Computed values

[r2SCAN] Ti2TaRe3 in P-3m1, #164: elastic shear modulus = 113 GPa, elastic modulus (E) = 296 GPa
[r2SCAN+rVV10] Cs2InGaTe4 in I-42m: elastic shear modulus = 12 GPa, elastic modulus (E) = 29 GPa
[PBEsol] Zr4B4BiS in P-6m2: elastic shear modulus = 114 GPa, elastic modulus (E) = 279 GPa
[r2SCAN] Fe3Co9Si3B in I4mm: elastic shear modulus = 113 GPa, elastic modulus (E) = 294 GPa
[r2SCAN+rVV10] BaSi2-type barium digermanide: elastic shear modulus = 21 GPa, elastic modulus (E) = 53 GPa
[r2SCAN] Lu2W3O12 (lutetium tungstate) in R-3c, #167: elastic shear modulus = 18 GPa, elastic modulus (E) = 47 GPa
[r2SCAN] LiAg3 in I4/mmm, #139: elastic shear modulus = 24 GPa, elastic modulus (E) = 65 GPa
[r2SCAN+U] HfW6O14 in P3, #143: elastic shear modulus = 133 GPa, elastic modulus (E) = 335 GPa
[r2SCAN] Mg6WO8 in Cmmm, #65: elastic shear modulus = 89 GPa, elastic modulus (E) = 227 GPa
[r2SCAN] MoON in I4_1md, #109: elastic shear modulus = 77 GPa, elastic modulus (E) = 205 GPa
[PBEsol] SrBeGe in P6_3/mmc, #194: elastic shear modulus = 47 GPa, elastic modulus (E) = 110 GPa
[PBEsol] AlSi2P in R3m, #160: elastic shear modulus = 52 GPa, elastic modulus (E) = 131 GPa
[r2SCAN] In3S4 in Fd-3m: elastic shear modulus = 12 GPa, elastic modulus (E) = 33 GPa
[r2SCAN] Zr2O in P-31m, #162: elastic shear modulus = 95 GPa, elastic modulus (E) = 240 GPa
[r2SCAN+rVV10] Sn4SbTe7 in P-3m1, #164: elastic shear modulus = 9 GPa, elastic modulus (E) = 25 GPa
[r2SCAN] Mg2MnAu3Sb3 in I-4m2, #119: elastic shear modulus = 27 GPa, elastic modulus (E) = 73 GPa
[r2SCAN] HfZrON2 in Ibca: elastic shear modulus = 105 GPa, elastic modulus (E) = 273 GPa
[r2SCAN] Ti4P3S in P-3m1: elastic shear modulus = 100 GPa
[r2SCAN+rVV10] In4SbAs3 in P-43m, #215: elastic shear modulus = 26 GPa, elastic modulus (E) = 68 GPa
[r2SCAN+U] Ba2ZnMoO6 in Fm-3m, #225: elastic shear modulus = 63 GPa, elastic modulus (E) = 164 GPa
[r2SCAN+rVV10] MgSn3Ge4Te8 in R3m: elastic shear modulus = 21 GPa, elastic modulus (E) = 53 GPa
[r2SCAN] TaNbB4 in P6/mmm: elastic shear modulus = 208 GPa, elastic modulus (E) = 509 GPa
[r2SCAN+rVV10] CsPbAs in P6_3mc, #186: elastic shear modulus = 14 GPa, elastic modulus (E) = 34 GPa
[r2SCAN] YSbO4 in C2/c, #15: elastic shear modulus = 82 GPa, elastic modulus (E) = 210 GPa